First-principles data

At the r2SCAN level, Sr₇CaPt₂O₁₂ (space group #155) shows a mean on site force constant (Sr) of 126 N/m, a mean on site force constant (Ca) of 172 N/m, a mean on site force constant (Pt) of 627 N/m and a mean on site force constant (O) of 157 N/m.
According to r²SCAN+U, iron titanium trioxide (space group #9) has a mean on site force constant (Fe) of 157 N/m, a mean on site force constant (Ti) of 340 N/m and a mean on site force constant (O) of 192 N/m.
According to r²SCAN+U, Ca₂AlWO₆ (space group #14) has a mean on site force constant (Ca) of 123 N/m, a mean on site force constant (Al) of 280 N/m, a mean on site force constant (W) of 605 N/m and a mean on site force constant (O) of 222 N/m.
At the r2SCAN level, CuRh₂O₄ (space group #141) shows a mean on site force constant (Cu) of 86 N/m, a mean on site force constant (Rh) of 473 N/m and a mean on site force constant (O) of 221 N/m.
At the r2SCAN level, HoCuIn (space group #189) shows a mean on site force constant (Ho) of 97 N/m, a mean on site force constant (Cu) of 72 N/m and a mean on site force constant (In) of 100 N/m.
According to r²SCAN+rVV10, Ba4TeS3 (space group Cmmm) has a mean on site force constant (Ba) of 69 N/m, a mean on site force constant (Te) of 78 N/m and a mean on site force constant (S) of 53 N/m.
According to r2SCAN, AuGaO2 (space group R-3m) has a mean on site force constant (Au) of 176 N/m, a mean on site force constant (Ga) of 262 N/m and a mean on site force constant (O) of 226 N/m.
According to r2SCAN, Na2MgSiO4 (space group Pc) has a mean on site force constant (Na) of 65 N/m, a mean on site force constant (Mg) of 235 N/m, a mean on site force constant (Si) of 730 N/m and a mean on site force constant (O) of 282 N/m.
According to r²SCAN+rVV10, YAgTeSe (space group P21) has a mean on site force constant (Ag) of 40 N/m, a mean on site force constant (Y) of 101 N/m, a mean on site force constant (Te) of 102 N/m and a mean on site force constant (Se) of 91 N/m.
According to r²SCAN+rVV10, CsNdZnTe3 (space group Cmcm) has a mean on site force constant (Cs) of 25 N/m, a mean on site force constant (Nd) of 97 N/m, a mean on site force constant (Zn) of 66 N/m and a mean on site force constant (Te) of 82 N/m.
According to r2SCAN, SrZnZr₂N₄ (space group #63) has a mean on site force constant (Sr) of 122 N/m, a mean on site force constant (Zn) of 231 N/m, a mean on site force constant (Zr) of 243 N/m and a mean on site force constant (N) of 196 N/m.
According to r2SCAN, LiCu₂AsS₄ (space group #121) has a mean on site force constant (Li) of 43 N/m, a mean on site force constant (Cu) of 66 N/m, a mean on site force constant (As) of 253 N/m and a mean on site force constant (S) of 136 N/m.